DFT results

A15 PtTi₃ by BLYP → mean density of states in a window of roughly ±0.4 eV centred on EF 1.291 states/eV per atom
Ti₂Te₃ (C2/m, monoclinic), (001) facet, 17.3 Å film by DFT (r2SCAN) → VBM depth below vacuum 4.50 eV
YScIrZn, (110) film, about 10 Å thick, with Lu for the outermost Sc by BEEF-vdW → computed band gap 0.00 eV
rhombohedral BiFeO3 (R3c), Sb substituting for Fe, 1 in 8 by r2SCAN+rVV10 → substitution energy 2.00 eV